| formula | symmetry | measured | method | result |
|---|---|---|---|---|
| Zr2Rh2BiSb (zirconium rhodium bismuth antimonide) | No. 160 | - | r2SCAN+rVV10 | hole eff. mass (directional harmonic avg.) 0.371 m0 |
| Sr | Im-3m | Sr (Fm-3m): shear modulus 6.03 GPa, Young's modulus 15.69 GPa (polycrystal, 298 K) | DFT (PBEsol) | N(E) within ~0.4 eV of E_F 1.291 states/eV per atom; G_Hill 7.15 GPa; Hill Young's modulus E_H 18.19 GPa; elastic constant C11 15.77 GPa; elastic constant C12 12.00 GPa; elastic constant C44 15.92 GPa |